First-principles data

Formula  System  Functional  Shortest interfacial Si–Co bond, adsorbate Si to surface Co [Å]  Shortest interfacial H–Co bond, adsorbate H to surface Co [Å]  Carbon–hydrogen bond length in the adsorbate [Å]  Carbon–silicon bond length in the adsorbate [Å]  Maximum Si–H bond distance in the adsorbate [Å]
SiH₃CH₃ adsorbed on (100)-oriented, Co/Si-terminated CoSi after prior adsorption of 4.3 PF₃ per nm²  periodic surface cell of 1.17 square nanometres  rev-vdW-DF2  2.51  1.55  1.10  1.88  1.67